When the reaction O-H* + HfCp2Cl2 → O-Hf(C5H5)2Cl* + HCl (HfCp2Cl2 = dichlorobis(cyclopentadienyl)hafnium) on methylated amorphous SiO2 (a model of SiOCH), with 2.8 Si-CH3 and 1.4 OH per nm² (1.45 nm² cell, gas at 10 Pa) is calculated with transition-state theory on rev-vdW-DF2//r2SCAN+rVV10 (remark: not checked against measurements; one patch of a glass that a learned potential made; the slab may have a lower form), the Arrhenius activation energy of desorption of the gaseous product (250 °C) is 0.33 eV and the log10 of the rate constant of desorption of the gaseous product in s⁻¹ (250 °C) is 12.1. We ran transition-state theory on ωB97M-V//r2SCAN+rVV10 on the reaction Mo(cht)(CO)2* + H2 → Mo(cht)(CO)2(H2) (which leaves the surface) on Si3N4 (amorphous, 4.3 NH2/nm² and 4.3 NH/nm²) with the adsorbate from Mo(cht)(CO)3 → Mo(cht)(CO)2* + CO (at a gas pressure of 10 Pa, in a 1.16 nm² simulation cell) (remark: not checked against measurements; its edge-sharing tetrahedra may be unusually reactive; one patch of a glass that a learned potential made; the slab has a lower form) and found that its Arrhenius activation energy of desorption of the gaseous product (250 °C) is 0.57 eV and its log10 of the rate constant of desorption of the gaseous product in s⁻¹ (250 °C) is 12.0. We ran transition-state theory on ωB97M-V//r2SCAN+rVV10 on the reaction O-H* + HfCpCl3 → O-HfCl3* + CpH (HfCpCl3 = trichloro(cyclopentadienyl)hafnium) at a full inhibitor layer of bis(dimethylamino)dimethylsilane (bound by SiMe2(NMe2)2 + H* → SiC4H12N* + C2H7N; 1.7 per nm²), less one molecule per cell, on amorphous HfO2 with 6.7 OH/nm² (at a gas pressure of 10 Pa, in a 1.19 nm² simulation cell) (remark: not checked against measurements; includes a rearrangement of the surface; one patch of a glass that a learned potential made; other bonds change too; with estimated vibrations) and found that its Arrhenius activation energy of desorption of the gaseous product (250 °C) is 0.82 eV and its log10 of the rate constant of desorption of the gaseous product in s⁻¹ (250 °C) is 8.8. We ran transition-state theory on rev-vdW-DF2//r2SCAN+rVV10 on the reaction Mo(MeCp)(CO)2(NO) → Mo(MeCp)(CO)(NO)* + CO (Mo(MeCp)(CO)2(NO) = dicarbonyl(methylcyclopentadienyl)(nitrosyl)molybdenum) at a full inhibitor layer of (dimethylamino)trimethylsilane (bound by SiMe3(NMe2) + H* → SiC3H9* + C2H7N; 2.7 per nm²), less one molecule per cell, on amorphous Al2O3 with 7.2 OH/nm² (at a gas pressure of 10 Pa, in a 1.11 nm² simulation cell) (remark: not checked against measurements; one patch of a glass that a learned potential made; the slab has a lower form; with estimated vibrations) and found that its Arrhenius activation energy of desorption of the gaseous product (250 °C) is 0.25 eV and its log10 of the rate constant of desorption of the gaseous product in s⁻¹ (250 °C) is 11.4. We ran transition-state theory on r2SCAN+rVV10 on the reaction C2H3O2* + H2O → AcOH + OH* at a full inhibitor layer of acetic acid (bound by AcOH + OH* → C2H3O2* + H2O; 3.9 per nm²) on amorphous Ta2O5 with 4.7 OH/nm² (at a gas pressure of 10 Pa, in a 1.27 nm² simulation cell) (remark: this method missed its lab check on layers' densities and losses; one patch of a glass that a learned potential made; the reference surface relaxed to a lower form; the slab has a lower form) and found that its Arrhenius activation energy of desorption of the gaseous product (250 °C) is 1.42 eV, its log10 of the prefactor of desorption of the gaseous product in s⁻¹ (250 °C) is 17.9, its log10 of the rate constant of desorption of the gaseous product in s⁻¹ (250 °C) is 4.2 and its log10 of the reaction probability per collision (250 °C) is -5.5. We ran transition-state theory on r2SCAN+rVV10 on the reaction O-H* + MoCl5 → O-MoCl4* + HCl on Cu2O(100) with 5.6 bridging OH per nm² (a model of copper's native oxide) (1.43 nm² cell, gas at 10 Pa) (remark: not checked against measurements) and found that its Arrhenius activation energy of desorption of the gaseous product (250 °C) is 0.42 eV, its log10 of the prefactor of desorption of the gaseous product in s⁻¹ (250 °C) is 15.6 and its log10 of the rate constant of desorption of the gaseous product in s⁻¹ (250 °C) is 11.6. We ran transition-state theory on optB88-vdW//r2SCAN+rVV10 on the reaction C6H9* + H2O → hexyne + OH* at a full inhibitor layer of 3-hexyne (bound by hexyne → C6H9* + ½ H2; 3.2 per nm²) on clean Ru(0001) (at a gas pressure of 10 Pa, in a 1.57 nm² simulation cell) (remark: r2SCAN+rVV10 missed its lab check on layers' densities and losses) and found that its Arrhenius activation energy of desorption of the gaseous product (250 °C) is 2.29 eV and its log10 of the rate constant of desorption of the gaseous product in s⁻¹ (250 °C) is -2.1. We ran transition-state theory on r2SCAN+rVV10 on the reaction C2H3O2* + H2 → AcOH + H* at a full inhibitor layer of acetic acid (bound by AcOH + OH* → C2H3O2* + H2O; 4.1 per nm²) on amorphous TiO2 with 4.1 OH/nm² (at a gas pressure of 10 Pa, in a 1.46 nm² simulation cell) (remark: this method missed its lab check on layers' densities and losses; one patch of a glass that a learned potential made) and found that its Arrhenius activation energy of desorption of the gaseous product (250 °C) is 1.06 eV, its log10 of the prefactor of desorption of the gaseous product in s⁻¹ (250 °C) is 18.2 and its log10 of the rate constant of desorption of the gaseous product in s⁻¹ (250 °C) is 8.0. When the reaction O-H* + HfCp2Cl2 → O-Hf(C5H5)2Cl* + HCl (HfCp2Cl2 = dichlorobis(cyclopentadienyl)hafnium) on amorphous WO3 with 4.1 OH/nm² (model of the native oxide on W) (at a gas pressure of 10 Pa, in a 1.46 nm² simulation cell) is calculated with transition-state theory on rev-vdW-DF2//r2SCAN+rVV10 (remark: not checked against measurements; a structure isn't fully relaxed; one patch of a glass that a learned potential made), the Arrhenius activation energy of desorption of the gaseous product (250 °C) is 0.46 eV and the log10 of the rate constant of desorption of the gaseous product in s⁻¹ (250 °C) is 10.9. We ran transition-state theory on rev-vdW-DF2//r2SCAN+rVV10 on the reaction O-H* + HfI4 → O-HfI3* + HI on hydroxylated m-ZrO2(-111), bridging OH coverage 4.5 nm⁻² (at a gas pressure of 10 Pa, in a 1.33 nm² simulation cell) (remark: not checked against measurements; other bonds change too) and found that its Arrhenius activation energy of desorption of the gaseous product (250 °C) is 0.44 eV and its log10 of the rate constant of desorption of the gaseous product in s⁻¹ (250 °C) is 11.0. When the reaction C4H9S* + H2 → BuSH + H* at a full inhibitor layer of butanethiol (bound by BuSH → C4H9S* + ½ H2; 5.6 per nm²) on bare TiN(100) (1.78 nm² cell, gas at 10 Pa) is calculated with transition-state theory on r2SCAN+rVV10 (remark: this method missed its lab check on layers' densities and losses; with estimated vibrations), the Arrhenius activation energy of desorption of the gaseous product (250 °C) is 0.81 eV, the log10 of the prefactor of desorption of the gaseous product in s⁻¹ (250 °C) is 18.9 and the log10 of the rate constant of desorption of the gaseous product in s⁻¹ (250 °C) is 11.1.